{"formula": "monoclinic MgCu₂SiSSe₃", "sg": "#8", "case": "Cm site ordering, fraction of unlike pairs = 67%", "xc": "HSE", "volume [Å³ per atom]": 21}
{"formula": "Ge3Si3N8", "sg": "P-6", "xc": "WC", "volume [Å³ per atom]": 12}
{"formula": "monoclinic ordered InP₀.₆As₀.₄", "sg": "#5", "xc": "SG4", "volume [Å³ per atom]": 26}
{"formula": "tetragonal YFeGe", "sg": "#129", "xc": "MS0", "volume [Å³ per atom]": 18}